DFT results

We ran RPBE on the (110) surface of Ge6 Tc7 Zr4 (space group Im-3m, No. 229) (remark: on the Tc side of (110), next to Tc and Zr) and found that its energy of N2's fragments side by side in RPBE is -0.71 eV. When the (110) surface of Al2 Ca1 Cu3 (space group Cmmm, No. 65) is calculated with RPBE (remark: on the CaAl side of (110), next to Al, Ca and Cu), the energy of N2's fragments side by side in RPBE is -0.49 eV.